Compound  Symmetry  Method  Remark  Result
Ba2 C2 F3 Gd1 O6  #60  r²SCAN and HSE06  -  static dielectric constant 9
Mg1 O2 Zn1  #122  DFT-r2SCAN  signs depend on the cell's orientation  Pockels coefficient (r63) 1.83 pm/V; Pockels coefficient (r41) 1.76 pm/V